Simulation summary

Hf1 O4 V1 (space group P2/c) / HSE06 / calculated band gap: 2.8 eV
Ag1 In2 Te4 (space group R-3m), non-spin-polarized / r²SCAN+rVV10 / density: 7.11 g/cm³ / cohesive energy: 2.89 eV/atom / states at Fermi level: 0.725 per eV per atom